Computed values

Within r²SCAN, SrLaAuSn (space group F-43m, No. 216) is found to have a heat of formation of -0.83 eV/atom.